crystal & symmetry & case & theory & remark & result \\
\hline
HfS2 (P-3m1) with Cl on 5.56% of the S sites (1.7×10²¹ cm⁻³) & - & bulk layered crystal, periodic array of neutral dopants, at the undoped r2SCAN+rVV10 lattice, no spin-orbit coupling & r2SCAN on r2SCAN+rVV10 geometries & the same calculation in HSE06 missed its lab check & electron optical mass parallel to c for the rigid-band host at equal carrier concentration 7.52 m0; free-carrier optical mass for light polarized perpendicular to c (rigid-band host, equal electron concentration) 0.497 m0 \\
AuAl2 & Fm-3m & Ti migration by the vacancy mechanism, on Al's site, paired with a vacancy of Al, rich limits set by the pure elements or spontaneous vacancies, ignoring other compounds & optB86b-vdW on r2SCAN geometries & the same calculation in r2SCAN missed its lab check; diffusion in real samples may be far faster & activation energy of diffusion with equilibrium vacancies, Au-rich 2.04 eV; activation energy of diffusion with equilibrium vacancies, Al-rich 2.70 eV \\
V_Ga close to the interface of amorphous HfO$_2$ deposited on amorphous InGaZnO$_4$ & - & 1.0 Å into the a-InGaZnO$_4$ from interface 1 & DFT-r2SCAN & one site in one model; shallow levels aren't counted; includes a wider rearrangement of the stack; a broken-symmetry spin state & thermodynamically stable charge state with E$_F$ at the valence band maximum of amorphous InGaZnO$_4$ 4 e; charge state of lowest formation energy at the conduction band minimum of amorphous InGaZnO$_4$ -1 e \\
F/H-terminated GaN(10$\bar{1}$0) (one F per surface Ga, one H per surface N) & - & etch step *Ga + *NH2 + HF(g) → *Ga-F + NH3(g) (HF turning NH2 into NH3; once the site has reacted with 1 HF), lateral cell size: 0.99 nm² & r2SCAN+rVV10 & the saddle covers only a later part of the step & zero-point contribution to the activation barrier measured from the adsorbed reactant -0.04 eV; zero-point energy difference, transition state minus isolated reactants 0.04 eV \\